With r2SCAN, we obtain for a (110)-oriented surface of ordered Ba₀.₅Sr₀.₅Te [No. 123] (17.0 Å film) a calculated lowest direct bandgap of 2.096 eV.
With HSE06@PBE, we obtain for a (11-20)-oriented surface of ordered ZnS₀.₅Te₀.₅ [No. 160] (6.1 Å film) a calculated lowest direct bandgap of 2.781 eV.
With HSE06, we obtain for SrCaCu2As2 [P-3m1] a calculated lowest direct bandgap of 1.036 eV.
With HSE12, we obtain for a (101)-oriented surface of In₂MgSe₄ [No. 121] (20.7 Å film) a calculated lowest direct bandgap of 2.129 eV.